Tl2AlF5 in P4/mmm by r2SCAN+rVV10 → largest acousto-optic figure of merit for longitudinal sound 15.30 10⁻¹⁵ s³/kg, largest Brillouin figure n⁷p²/ρv 118.1 10⁻⁹ m² s/kg, change of the mean refractive index with pressure 15.86 10⁻³ per GPa, largest stress-optic coefficient 10.32 per TPa
In5SnSb3Te(601) slab in C2221 by r2SCAN+rVV10 → surface energy 0.57 J/m2
hexagonal LiI by r2SCAN+rVV10 → shear modulus 5 GPa, Young's modulus 15 GPa; vs experimental value: LiI (NaCl structure, Fm-3m): Young's modulus = 27.45 GPa (polycrystal, 298 K, Voigt-Reuss-Hill average of single-crystal constants, from single-crystal elastic constants); LiI (rock salt, Fm-3m): shear modulus = 10.89 GPa (single crystal, 295 K, Hill average of single-crystal constants, ultrasonic pulse)
HoAlO3 in Pnma by r2SCANh (remark: 4f levels left out) → computed least direct gap 7.51 eV